Calculated properties

formula  symmetry  case  functional  result
ZrTiSeO5  Pm  -  r2SCAN+D3(BJ)  average volume per atom 13 Å3/atom
Co2TmGe2  I4/mmm  -  PBEsol+DMFT  highest long-lived on-site d-electron moment in the paramagnetic (PM) phase 0.188 Bohr magnetons; maximum instantaneous local moment of a d shell 1.403 Bohr magnetons; quasiparticle mass enhancement factor m*/mb 1.318
Ba2In7Al  C222  Hg substituting for In (site 1 of 5), 1 in 21  SevenNet-0 (machine-learned potential)  ΔE_sub 0.0 eV
Sn4HfS3Se7  P3m1  point defect Bi_Sn (site 3 of 4), site fraction 1/12  PBEsol  calculated gap between the highest occupied and lowest unoccupied levels 0.000 eV